| Crystal | Symmetry | Functional | Result |
|---|---|---|---|
| Sr2RhPtN | P4/mmm | DFT-r2SCAN | size of the spin moment per rhodium atom with spin-orbit interaction included 0.17 μ_B |
| Sr2BiFeO5 | Cmc2_1 | r2SCAN+U | size of the spin moment per iron atom with spin-orbit interaction included 3.67 μ_B |
| KTl2V3F12 | R-3m | r2SCAN+U | size of the spin moment per vanadium atom with spin-orbit interaction included 1.51 μ_B; spin contribution to the total magnetic moment with SOC 6.00 μB per formula unit |
| K3Y2PaS6 | C2/m | r2SCAN+rVV10 | size of the spin moment per protactinium atom with spin-orbit interaction included 0.95 μ_B |
| Pd2Pt9Cu | P4/mmm | DFT-r2SCAN | size of the spin moment per palladium atom with spin-orbit interaction included 0.00 μ_B; spin contribution to the total magnetic moment with SOC 0.00 μB per formula unit |
| Mn2PtSe6 | C2/m | r2SCAN+rVV10 | size of the spin moment per manganese atom with spin-orbit interaction included 3.24 μ_B |
| MnPt2Cu | P4/mmm | DFT-r2SCAN | size of the spin moment per manganese atom with spin-orbit interaction included 4.02 μ_B |
| CoRuZnSn | F-43m | DFT-r2SCAN | size of the spin moment per cobalt atom with spin-orbit interaction included 1.21 μ_B |
| Ir2VTe6 | C2/m | DFT-r2SCAN | size of the spin moment per vanadium atom with spin-orbit interaction included 2.12 μ_B |
| Tl3Cr2SbSe6 | C2/m | r2SCAN+rVV10 | size of the spin moment per chromium atom with spin-orbit interaction included 2.99 μ_B; spin contribution to the total magnetic moment with SOC 5.98 μB per formula unit |
| Rb2Li2PaS4 | C2/m | r2SCAN+rVV10 | size of the spin moment per protactinium atom with spin-orbit interaction included 0.85 μ_B |
| BiMnCr2O8 | Cmmm | r2SCAN+U | size of the spin moment per manganese atom with spin-orbit interaction included 2.45 μ_B; size of the spin moment per chromium atom with spin-orbit interaction included 2.14 μ_B; spin contribution to the total magnetic moment with SOC 2.00 μB per formula unit |
| Ba4InIrO8 | Cmmm | DFT-r2SCAN | size of the spin moment per iridium atom with spin-orbit interaction included 0.74 μ_B |
| TlCeMo2O8 | P-3m1 | r2SCAN+U | size of the spin moment per cerium atom with spin-orbit interaction included 0.94 μ_B; spin contribution to the total magnetic moment with SOC 0.99 μB per formula unit |
| TlFeCl4 | P2_1/m | r2SCAN+U+rVV10 | size of the spin moment per iron atom with spin-orbit interaction included 3.89 μ_B |
| Sc3CoSn3 | C2/m | DFT-r2SCAN | size of the spin moment per cobalt atom with spin-orbit interaction included 1.19 μ_B |